First-principles data

With PBEsol, we obtain for BaLaPd2Ga2 (P-3m1) (remark: without LO-TO splitting) a highest phonon wavenumber at q = 0 (without LO–TO splitting) of 175 cm-1.
Calculations on Cu2HgSiSeTe3 (Cm) (-3.6% uniaxial strain along [100]) with PET-OMAD-S (machine-learned potential) yield a lowest optical-branch frequency at the BZ center (negative for an imaginary mode) of 34.73 cm-1.